Calculated properties

| formula | space group | case | theory | remark | work function [eV] |
|---|---|---|---|---|---|
| NbPt2Pd6 | No. 12 | (001) surface, 11.8 Å thick film | DFT (PBEsol) | - | 5.09 |
| V4AuAlC2 | P-6m2 | (11-20) surface, 7.2 Å film | EV93 | - | 3.55 |
| PdAu4In | No. 12 | (100) surface, 4.3 Å thick film | DFT (PBEsol) | - | 5.13 |
| MnNiCu2 | I4/mmm | (100) surface, 3.5 Å film | HSE12s | - | 3.87 |
| Ti2NbIn | No. 225 | (110) surface, 9.2 Å thick film | hybrid DFT (HSE06) | - | 4.33 |
| Sc3Au2Ga4 | No. 12 | (001) surface, 14.6 Å thick film | r²SCAN+SOC | - | 4.13 |
| BaGa | No. 139 | (100) surface, 14.6 Å thick film | hybrid DFT (HSE06) | - | 3.09 |
| CeSbTe | - | (001) slab, ca. 9 Å thick, outermost tellurium exchanged for selenium | optPBE-vdW | - | 4.61 |
| MoPt | No. 123 | (101) surface, 6.8 Å thick film | DFT (LDA) | - | 5.46 |
| elemental barium | - | (0001) slab, film thickness ~14 Å | LDA+U | - | 2.50 |
| V4NiGa | Cmmm | (100) surface, 3.9 Å film | hybrid DFT (HSE06) | - | 4.30 |
| MgYCu2 | Fm-3m | (110) surface, 4.6 Å film | DFT (PBEsol) | - | 3.17 |
| TaMn | - | (110) slab, film thickness ~13 Å | WC | - | 4.73 |
| TiFeCuAl | No. 216 | (110) surface, 16.6 Å thick film | DFT (r2SCAN) | - | 4.40 |
| Ti2Ni2CuAl5 | P4/mbm | (100) surface, 17.4 Å film | DFT (r2SCAN) | - | 4.40 |
| YScAgZn | No. 216 | (110) surface, 9.8 Å thick film | AM05 | - | 2.80 |
| La6GeTe3S2 | No. 12 | (010) surface, 6.4 Å thick film | DFT (r2SCAN) | - | 2.45 |
| MgSc2B6 | - | (10-10) slab, thickness ≈ 14 Å, indexed as {11-20} in the underlying hexagonal cell | DFT (LDA) | - | 4.00 |
| TiVO4 | No. 51 | (001) surface, 9.4 Å thick film | DFT (r2SCAN) | - | 5.22 |
| BaSr4Ca8 | No. 12 | (100) surface, 6.3 Å thick film | hybrid DFT (HSE06) | - | 2.69 |
| PtAu4Ag4 | I4/mmm | (001) surface, 6.2 Å film | DFT (r2SCAN) | - | 4.84 |
| Sc3HfC2S2 | P3m1 | (11-20) surface, 6.8 Å film | HISS | - | 2.94 |
| RuIr | No. 51 | (001) surface, 18.8 Å thick film | r²SCAN+rVV10 | - | 5.42 |
| TiMoAl4 | - | (001) slab, ~12 Å thick ({001} of the parent tetragonal lattice), outermost Ti replaced by Cu | hybrid DFT (HSE06) | - | 4.63 |
| CrIr4 | - | (110) slab, film thickness ~8 Å, {210}-oriented with respect to the parent cubic axes | SCAN+rVV10 | doubtful | 5.21 |
| Sc2IrCoGa4 | No. 38 | (010) surface, 4.1 Å thick film | BLYP | - | 3.68 |
| LuHCl | - | two-dimensional structure | hybrid DFT (HSE06) | doubtful | 2.88 |
| La2Cu2O5 | No. 55 | (010) surface, 15.6 Å thick film | DFT (LDA) | - | 4.54 |
| La3Au2Si4 | C2/m | (001) surface, 8.3 Å film | HSE12 | - | 3.94 |
| PdCu5 | No. 65 | (100) surface, 3.7 Å thick film | hybrid DFT (HSE06) | - | 4.72 |
| Nb2C | Pnma | (010) surface, 9.2 Å film | r²SCAN+SOC | - | 3.30 |
| MgAg2Cu | No. 139 | (100) surface, 10.0 Å thick film | DFT (PBEsol) | - | 4.11 |